DFT results

formula	symmetry	system	functional	remark	result	measured
MgZnCd2O4	Amm2	-	TPSS	doubtful: it includes the strain energy of another functional's geometry	energy of mixing from MgZn3O4 and MgCd3O4 in the Amm2 structure 4.302 meV/atom	-
ordered Sn0.2Si0.8C	Cm	neutral missing Si atom (site 3 of 4), periodic cell with 30 atoms	r2SCAN meta-GGA	doubtful	net spin moment of the cell 2 μB	-
ordered Hf0.75Ti0.25O2	Fmm2	Zr atom occupying a Hf lattice site (4-fold site), 1 in every 6 substituted	PET-OMat-S+D3(BJ) (machine-learned potential)	-	substitution energy 0.3 eV	-
zirconium triselenide	P21/m	two-dimensional crystal, 1L nanosheet	r2SCAN meta-GGA	doubtful: it includes the strain energy of another functional's geometry	energy of formation -1.2 eV/atom	-
α-quartz germanium dioxide(0001) slab	-	film thickness 5.8 Å	PET-OMAD-S (machine-learned potential)	-	surface energy 1.7 J/m2	-
ordered CdS0.5Se0.5(11-20) slab	P3m1	film thickness 6.3 Å	LAK	-	ionization energy 6.3 eV	-
TiWRu2(110) slab	P4/mmm	film thickness 8.4 Å	DFT (PBEsol)	-	density of states within about 0.2 eV of the Fermi level 0.901 states/eV per atom	-
2H-Si0.5Ge0.5(10-10) slab	-	film thickness: 6.8 Å, termination: H	r2SCAN meta-GGA	-	distance between the film's outermost nuclei other than H 4.437 Å; shortest distance between two atoms other than H 2.386 Å	-
InAl4As4Sb(010) slab	Imm2	film thickness 4.1 Å	DFT-LDA	-	surface energy 0.7 J/m2	-
Ga4Te2SeS	-	two-dimensional crystal	PBE+D3(BJ)	doubtful	ionization energy 5.5 eV	-
α-molybdenum disilicide(001) slab	I4/mmm	film thickness 11.7 Å	DFT (PBEsol)	-	work function 4.5 eV	MoSi2 (I4/mmm): work function 4.73 eV
WMo	Imma	-	DFT (PBE)	-	density of states within about 0.2 eV of the Fermi level 0.522 states/eV per atom	-